First-principles data

According to r²SCAN, CoOsO₄ in #65 has an E_f of -1.21 eV/atom.